First-principles data

Sn2S3Se (Ima2), Te substituting for Se, 1 in 4 by PET-OMat-S (machine-learned potential) → substitutional energy 0.56 eV
YSc2N3 (C2/m), Ca at the Y position (Ca_{Y}), on 1 of 5 sublattice sites by PBEsol → substitutional energy 2.56 eV
coloradoite (HgTe), Sb at the Te position (Sb_{Te}), on 1 of 16 sublattice sites by PET-MAD-S 1.6 (machine-learned potential) → substitutional energy 0.95 eV
Pt3ZnO6 (Cmmm), Co at the Pt position (Co_{Pt}) (6-fold site), on 1 of 12 sublattice sites by PBE → substitutional energy -1.18 eV
MoCoSi (F-43m), Nb at the Mo position (Nb_{Mo}), on 1 of 8 sublattice sites by PET-OMat-S (machine-learned potential) → substitutional energy -1.21 eV
Ga2Al4As2PSb3 (Pm), Si at the Ga position (Si_{Ga}) (next to 1 As, 1 P and 2 Sb), on 1 of 4 sublattice sites by r2SCAN+rVV10 (remark: doubtful: it includes the strain energy of another functional's geometry) → substitutional energy 1.44 eV
GeSi5 (P-1), Sb at the Ge position (Sb_{Ge}), on 1 of 4 sublattice sites by PBE+rVV10L (remark: doubtful: it includes the strain energy of another functional's geometry) → substitutional energy 0.91 eV
Ti7PtSi8 (Pm), As at the Si position (As_{Si}) (site 1 of 8), on 1 of 16 sublattice sites by PBE → substitutional energy 0.51 eV